{"compound": "cubic cesium lead trifluoride", "space_group": "Pm-3m, #221", "method": "r²SCAN", "computed direct gap E_g,dir [eV]": 3.380}
{"compound": "GeSi2N4", "space_group": "P21/m, #11", "system": "+1.6% biaxial strain in the (001) plane", "method": "PBEsol+D3(BJ)", "computed direct gap E_g,dir [eV]": 3.478}
{"compound": "InGaSe2", "system": "sheet", "method": "WC", "computed direct gap E_g,dir [eV]": 1.690}
{"compound": "Al3PAs2", "space_group": "P3m1, #156", "system": "at 4 GPa", "method": "PBE0", "computed direct gap E_g,dir [eV]": 3.898}